At the r²SCAN+rVV10 level, a Rh (111) coating on tetragonal zirconia-structured ZrO2 (001) (remark: this method failed a lab check: a work of adhesion's change between two substrates) shows an ideal work of separation of 1.50 J/m^2, a work of adhesion (capped at twice the metal surface energy) of 1.50 J/m^2 and a contact angle θ of 116 degrees. According to r²SCAN+rVV10, trigonal PtSe2 (0001)/tetragonal Cu2ZnGeS4 (110) (remark: this method failed a lab check: work of separation) has an ideal work of separation of 0.33 J/m^2. According to r²SCAN+rVV10, cubic CuCl (100)/cubic GaP (100), lattice match 2 has a work of separation W_sep of 1.46 J/m^2, a smallest atom-to-atom distance between the two slabs of 2.18 angstrom and an interface dipole of 0.89 eV. According to r²SCAN+rVV10, monoclinic Al2Ge2O7 (11-1)/orthorhombic YCuS2 (100) has an ideal work of separation of 0.87 J/m^2, a shortest nearest-neighbour distance across the interface of 2.27 angstrom and an interface dipole of 0.09 eV. According to r²SCAN+rVV10, CsCl-type NdZn (111)/orthorhombic TiGe2 (010) has an ideal work of separation of 2.65 J/m^2, a shortest nearest-neighbour distance across the interface of 2.89 angstrom and a ΔΦ (film relative to the substrate) of -2.30 eV. According to r²SCAN+rVV10, tetragonal TiAl (110)/rhombohedral NaErS2 (10-14) (remark: this method failed a lab check: work of separation) has an ideal work of separation of 1.53 J/m^2. At the r²SCAN+rVV10 level, P-43m Cu3NbSe4(110) on I-42d CdSiAs2(110) shows an ideal work of separation of 0.73 J/m^2, a shortest nearest-neighbour distance across the interface of 2.28 angstrom and an interface dipole of -0.24 eV. At the r²SCAN+rVV10 level, chalcopyrite ZnSnSb2 (110)/cubic ScNiBi (110) shows an ideal work of separation of 1.90 J/m^2, a shortest nearest-neighbour distance across the interface of 2.52 angstrom and an interface dipole of 0.29 eV.